DFT results

ZrO₂ in the antipolar orthorhombic phase, space group Pbca (No. 61) (on a (101) polar-phase template at -2% epitaxial strain, each phase in its own minimum-energy orientation) was studied in r²SCAN+rVV10, where its Bader charge of Zr (average) equals 2.69 e and its Bader charge of O (average) equals -1.34 e. Within r²SCAN+rVV10, ZnO in the NaCl (B1) structure with 4.17% zirconium on the metal sites and compensating metal vacancies on 4.17% of them (no applied stress, one SQS realization with cell contents Zn₄₄Zr₂O₄₈) is found to have a Bader charge of Zr (average) of 2.62 e, a Bader charge of Zn (average) of 1.34 e and a Bader charge of O (average) of -1.33 e.